Simulation summary

When one Ga adatom on Cl/Si(100)-(2×1) with Cl–Si–Si–Cl dimers is calculated with HSE06//r2SCAN+rVV10 (remark: the same calculation in r2SCAN+rVV10 missed its lab check on barriers; may depend on the cell and k-mesh), the E_a for hopping along the fast-diffusion direction is 0.250 eV. When the first transition state for Si–O bond cleavage in SiF3-OSi(OH)3 (SiO2 cluster model) by H3PO4 in water (4 further explicit waters, etchant at 1 mol/L, associative path; at this point: Si-O forms) is calculated with B3LYP-D4/C-PCM, the Si-O bond distance (bond to the leaving group) is 1.601 Å, the imaginary frequency magnitude is 152 cm-1, the bond-forming Si–O distance is 2.247 Å and the entering group–reaction centre–leaving group angle is 85 degrees. We ran a mean-field microkinetic model on rev-vdW-DF2 (worse than guessing on published processes) on thermal ALD of CuAl2 on Al/Cu-terminated θ-CuAl2(101) from Cu(hfac)2, then AlCl3, then H2 (doses: 10 Pa for 2 s then 100 Pa for 10 s then 100 Pa for 10 s, with 5 s purges, hfac: hexafluoroacetylacetonate) (remark: this model missed its lab check; the precursor already loosens a ligand as it lands; the model has no sink for the precursor's carbon, so any that stays limits growth; saturation is unsure, as dense layers rebuild the surface; no growth of CuAl2, with solid C favoured; that may be false, as this functional puts deposition too far uphill; not yet steady) and found that its net number of Al atoms deposited per unit area per cycle at 200 °C is -0.011 atoms/nm² and its net number of Cu atoms deposited per unit area per cycle at 200 °C is 0.00 atoms/nm². When MoCl4* + SiI3* → MoCl3* + SiClI3* on the Mo/Si-terminated tetragonal MoSi2(110) surface is calculated with optB88-vdW//rev-vdW-DF2 (remark: the same calculation in rev-vdW-DF2 missed its lab check), the E_act vs. separately adsorbed reactants is 1.20 eV. We ran HSE06-D3(BJ) on the band of the Si-O stretch of OH bonded to Si (mixed with the motion of the slab's own bonds; one mode per cell) at the reacting site before the step O-HfCl3* + H2 → O-HfHCl2* + HCl (earlier: HfCl4 binds at O-H and loses Cl as HCl) on alpha-cristobalite SiO2 (101) surface carrying 4.9 × 10¹⁴ single silanols/cm² (1.6 nm² cell) and found that its average length of the stretching bonds is 1.627 Å. When a C atom (in C9H23HfN3; bonded to 3 H and C; one of 3 alike) of the adsorbed product of the step O-Hf(NEtMe)3* + O → O-Hf(NEtMe)2(NMeCHMe)* + OH (earlier: Hf(NEtMe)4 binds at O-H and loses NEtMe as HNEtMe) on hydroxylated monoclinic HfO2(-111), with 2.3 terminal OH and 2.3 bridging OH per nm² (coverage 0.76 per nm²) is calculated with HSE06 ΔSCF on r2SCAN+rVV10 geometries (remark: its lab check passed, but had no case like this; the product may have lower forms), the C 1s BE (vs. E_vac of the adsorbate-free surface, one-point calibration to experiment) is 289.80 eV. We ran HSE06 ΔSCF on r2SCAN+rVV10 geometries on a C atom (bonded to H and 2 C; C-C 1.41 to 1.42 Å) of intact adsorbed Pt(MeCp)Me3 on OH-terminated amorphous InGaZnO4 (6.9 OH nm⁻²) (coverage 0.86 per nm²) (remark: its lab check passed, but had no case like this; one small patch, and a learned potential made the glass; the surface is metastable, as it has a lower form; partly dissociated, with a bond stretched by over 18%; a bond of the surface opens) and found that its C 1s BE (vs. E_vac of the adsorbate-free surface, one-point calibration to experiment) is 289.02 eV. We ran r2SCAN+rVV10 on wurtzite ZnO(10-10) with 11.9 H/nm² adsorbed on the bare surface (1.34 nm² cell) (remark: a rebuilt layer, which a real surface needn't reach) and found that its mean Bader charge before the modification, lifted surface O bonded to 1 H of the added atoms is -1.26 e, its average Bader atomic charge after the modification, for lifted surface O bonded to 1 of the added H is -1.23 e, its average length of the intact O–Zn back bonds before surface modification (lifted surface O bonded to 1 added H) is 1.888 Å and its mean intact O–Zn back-bond length after modification for a raised surface O atom bound to 1 added H is 1.961 Å. When polar orthorhombic HfO2 (space group 29) with cation-site La at 6.25% and compensating O vacancies on 1.56% of the O sublattice (clamped to the polar phase's (111) plane at 0% biaxial strain, in its own lowest orientation, one quasi-random Hf30La2O63 cell) is calculated with DFT-r2SCAN (remark: not checked against measurements), the shortest axis of the pseudocubic unit cell is 5.059 Å, the intermediate edge length of the pseudocubic cell is 5.111 Å and the pseudocubic long-axis length is 5.277 Å. When a K interstitial defect in rutile GeO2 in P42/mnm is calculated with r2SCAN with HSE06 band edges (remark: a lower state may be missing), the upper limit of the stable charge-state range is 1 e and the lowest stable charge state q is 0.00 e. When a Zn–Zn defect pair (Zn_Ga–Zn_Ga) in beta-Ga2O3 in C2/m (in its lowest form at each charge) is calculated with DFT-HSE06 (remark: not checked against measurements), the Ω_rel for q = -1 with E_F at the valence-band maximum is 6.9 Å³ and the relaxation volume (charge state -1, electron reservoir at the CBM) is -0.5 Å³. When Cu substituted at Ni sites of the NiAl(110)/graphene bilayer coincidence interface (one solute atom per 1.04 nm², matched at 9:20 surface cells, rotated by 30°, graphene strained by 0.8% and -1.2%) is calculated with RPBE+D4 (remark: the same calculation in r2SCAN missed its lab check; an idealized interface, with no sites tried inside the graphene), the change in ideal work of separation per segregant atom, Rice-Wang thermodynamic model, segregant on the NiAl fracture surface (negative if embrittling) is 0.02 eV. We ran DD-RSH-CAM on a Zn-on-Ge substitution in ordered GeSe0.75S0.25 in P-1 (an ordered alloy, on the 2i site with 1 S + 2 Se neighbours at a mean 2.53 Å) (remark: a charge may not be stable) and found that its upper limit of the stable charge-state range is 0.00 e and its lowest stable charge state q is -2 e. When the gas-phase abstraction Ru(CH3)Cp(CO)2 + Cl → Ru(CH2)Cp(CO)2 + HCl is calculated with PBE0-D3(BJ)//ωB97X-D3(BJ) (remark: the same calculation in ωB97M-V missed its lab check on transition metals' reaction enthalpies), the H(products) − H(reactants) at 298 K is -20.3 kJ/mol. When a Zn atom (with a share of the trapped electrons; neighbours O at 1.95, 2.02 and 2.03 Å; nearest metal Ga at 2.53 Å; 1.72 Å from the defect) at an O vacancy (charge 0; the missing O was bonded to 1 Ga and 3 Zn; nearest metals Ga at 1.6 Å, Zn at 1.7 Å, Zn at 1.9 Å, Zn at 2.4 Å and Zn at 3.4 Å) in In-Ga-Zn oxide (amorphous, 2:1:3 metal atomic ratio) is calculated with DFT-r2SCAN (remark: such values missed their lab check; a learned potential made the glass; the sign means little, as η is near 1), the ⁶⁷Zn quadrupolar coupling constant C_Q is 8.4 MHz and the asymmetry parameter of the nuclear quadrupole interaction is 0.91. We ran B2GP-PLYP-D3(BJ)//ωB97X-D3(BJ) on gaseous NbF4(OiPr) (name: tetrafluoro(isopropoxo)niobium) (remark: not checked against measurements; the ion is at best metastable) and found that its first adiabatic ionization energy is 10.30 eV.